DFT results

- Ag1 Ca1 H6 Rh1 in F-43m: r2SCAN formation energy per atom -0.37 eV per atom
- Pt1 Si1 Sm1 in I4_1md: r2SCAN formation energy per atom -1.26 eV per atom
- Ag3 Ca3 F18 La2 V1 in Pm: PBE0 formation energy per atom -3.37 eV per atom
- Ga1 Ge3 Hf1 Sc1 in Amm2: r2SCAN formation energy per atom -0.54 eV per atom
- Co1 Sc4 Zn3 in P4/mmm: revTPSS formation energy per atom -0.36 eV per atom
- Ti2Mo in I4/mmm: r2SCAN formation energy per atom -0.04 eV per atom
- B1 O3 Tl3 in P6_3/m: r²SCAN+rVV10 formation energy per atom -1.46 eV per atom
- O11 V6 in P-1: r²SCAN+U formation energy per atom -2.49 eV per atom; vs experiment: formation enthalpy = -4096.8 kJ/mol (298 K)
- Al2 S1 Se2 in Cc: r²SCAN+rVV10 formation energy per atom -1.07 eV per atom
- CaGa2B2O7 in Cmcm: r2SCAN formation energy per atom -2.55 eV per atom
- NaFe(SeO3)2 in Pna21: r²SCAN+U formation energy per atom -1.35 eV per atom
- Ho1 Pt1 Sb1 in F-43m: r2SCAN formation energy per atom -1.38 eV per atom
- B1 N2 Zr4 in C2/m: r2SCAN formation energy per atom -1.34 eV per atom
- Be1 Te1 in F-43m: HSE06+D3 formation energy per atom -0.45 eV per atom
- N3 Sc1 Ti2 in P-3m1: r2SCAN formation energy per atom -2.02 eV per atom
- L10 TiGa in P4/mmm, spin polarisation off: r2SCAN formation energy per atom -0.53 eV per atom
- LaMn3Ga4O12 in Im-3: r²SCAN+U formation energy per atom -2.34 eV per atom
- Ag1 Al1 S4 Zn2 in I-42m: r2SCAN formation energy per atom -0.94 eV per atom
- Ca1 Na2 O7 P2 in P-1: r2SCAN formation energy per atom -2.69 eV per atom
- cubic ScN: r²SCAN+rVV10 formation energy per atom -2.26 eV per atom; vs experiment: formation enthalpy = -285 kJ/mol (298 K)
- Ta2Nb3 in I4/mmm: r2SCAN formation energy per atom 0.00 eV per atom
- Cs1 H3 Sr1 in Pm-3m: r2SCAN formation energy per atom -0.48 eV per atom
- B1 Gd1 in R-3m: r²SCAN+rVV10 formation energy per atom -0.41 eV per atom
- zinc-blende GaP in F-43m: r²SCAN+rVV10 formation energy per atom -0.52 eV per atom; vs experiment: formation enthalpy = -102 kJ/mol, or -0.529 eV/atom (cubic)